- zinc-blende Si0.5Ge0.5, (B_Ge–V_Si) defect complex, an ordered alloy, charge -1, spin 1, about C3v symmetry, nucleus: Si with 4 Ge at 2.40 to 2.42 Å, 2.42 Å from the atom with the most spin, mean of 6 alike: hybrid DFT (HSE06) (remark: the ground state is unsure) Voronoi atomic spin population ρ 0.060 electrons, PAW-sphere s spin population of the atom 0.004 electrons, p-projected spin magnetization within the atom's PAW sphere 0.017 electrons, d-orbital spin population in the atom's PAW sphere 0.003 electrons
- anatase TiO2 (I4_1/amd), Cu_Ti, charge -1, spin 1, about D2d symmetry, nucleus: Ti with 6 O at 1.87 to 1.98 Å, 3.74 Å from the atom with the most spin, mean of 4 alike: PBEsol on HSE06 geometries Voronoi atomic spin population ρ 0.023 electrons
- α-quartz SiO2, Ga_Si, charge 0, spin 1/2, about C1 symmetry, nucleus: Si with 4 O at 1.59 to 1.69 Å, 1.69 Å from the atom with the most spin: r2SCAN on HSE06 geometries (remark: HSE06, which gave the structure, may spread the hole too far) Voronoi atomic spin population ρ -0.012 electrons
- m-HfO2, Ti_Hf, charge +1, spin 1/2, about C1 symmetry, nucleus: Ti with 7 O at 1.88 to 2.24 Å, part of the defect, 2.07 Å from the atom with the most spin: PBEsol on HSE06 geometries Voronoi atomic spin population ρ -0.026 electrons
- 4H-SiC (P6_3mc), (V_C–V_Si) defect complex, 4H polytype, charge +1, spin 3/2, on the hexagonal site of C and the hexagonal site of Si, about C3v symmetry, nucleus: Si with 4 C at 1.88 to 1.89 Å, 4.61 Å from the atom with the most spin, mean of 3 alike: hybrid DFT (HSE06) (remark: a state with opposed spins is lower; not HSE06's ground state) Voronoi atomic spin population ρ 0.006 electrons, PAW-sphere s spin population of the atom 0.001 electrons, p-projected spin magnetization within the atom's PAW sphere 0.003 electrons, d-orbital spin population in the atom's PAW sphere 0.001 electrons
- Si, (C_Si–N_Si) defect complex, charge 0, spin 1/2, about C3v symmetry, nucleus: C with 3 Si at 1.90 Å, part of the defect and with the most spin: hybrid DFT (HSE06) (remark: sensitive to the k-mesh) Voronoi atomic spin population ρ 0.568 electrons, PAW-sphere s spin population of the atom 0.019 electrons, p-projected spin magnetization within the atom's PAW sphere 0.280 electrons
- beta-Si3N4, S_N, charge -2, spin 1/2, on the N site with 3 Si at a mean 1.74 Å, about C1 symmetry, nucleus: Si with 3 N at 1.80 to 1.87 Å, 1 S at 2.22 Å and 1 Si at 2.44 Å, 2.87 Å from the atom with the most spin: PBEsol on HSE06 geometries (remark: this charge is never the stable one) Voronoi atomic spin population ρ 0.119 electrons
- HfZrO4 (Pc), interstitial N, polar orthorhombic phase, Hf and Zr in alternate (001) planes, charge -2, spin 1/2, about C1 symmetry, nucleus: Hf with 7 O at 2.06 to 2.35 Å and 1 N at 2.46 Å, 2.46 Å from the atom with the most spin: r2SCAN on HSE06 geometries (remark: this charge is never the stable one) Voronoi atomic spin population ρ 0.033 electrons